DFT results

Calculations on Li4Co3Mn(PO4)4 (Pm) with r²SCAN+U yield a shear modulus of 52 GPa and a Young's modulus of 134 GPa.

With DFT (r2SCAN), we obtain for scandium digermanate (P-1) a shear modulus of 59 GPa and a Young's modulus of 158 GPa.

Calculations on Y3Zn4Al7 (C2/m) with DFT (r2SCAN) yield a shear modulus of 59 GPa and a Young's modulus of 144 GPa.

Calculations on the zirconium telluride ZrTe4 (I41/a) with DFT (r2SCAN) yield a shear modulus of 14 GPa and a Young's modulus of 36 GPa.